Task: estimate the r2SCAN result for Zr3MgN(0001) surface [P3m1, no. 156].
Answer: surface energy γ 1.09 J m-2

Q: What does r2SCAN give for the (111) surface of ErTaIr6 [P4/mmm]?
A: The surface energy γ is 2.74 J m-2.

Task: estimate the r2SCAN result for the (001) surface of Pt4InSn [Pmc21].
Answer: surface energy γ 1.18 J m-2